Calculated properties

Ac1 Se2 Tl1 in R-3m
functional: r2SCAN+rVV10 shifted to the HSE06 gap
long-wavelength index of refraction: 2.59
ion-clamped dielectric constant: 6.73
refractive index at 589 nm: 2.82
optical birefringence (λ → ∞): 0.014
optical anisotropy Δn (589 nm): 0.014
direct absorption onset at α = 1 μm⁻¹: 2.95 eV

Cu6 Se2 Te1 in C2/c
functional: r2SCAN shifted to the HSE06 gap
long-wavelength index of refraction: 3.90
ion-clamped dielectric constant: 15.2
refractive index at 589 nm: 4.44
optical birefringence (λ → ∞): 0.164
optical anisotropy Δn (589 nm): 1.102
direct absorption onset at α = 1 μm⁻¹: 0.95 eV